Computed values

transition-state theory on HSE06-D3(BJ)//r2SCAN+rVV10 gives the reaction N-H* + Zr(MeCp)2Me(OMe) → N-Zr(MeCp)2(OMe)* + CH4 (first ligand exchange) on β-Si3N4(0001) with 6.0 NH2 and 6.0 NH per nm² (1.50 nm² cell) (remark: r2SCAN+rVV10 missed its lab check on barriers) a log_10 k(100 °C) for barrier crossing by the adsorbed reactant (k in s⁻¹) of -7.8, a log_10 k(200 °C) for barrier crossing by the adsorbed reactant (k in s⁻¹) of -3.5, a log_10 k(300 °C) for barrier crossing by the adsorbed reactant (k in s⁻¹) of -0.7 and a log_10 k(400 °C) for barrier crossing by the adsorbed reactant (k in s⁻¹) of 1.2.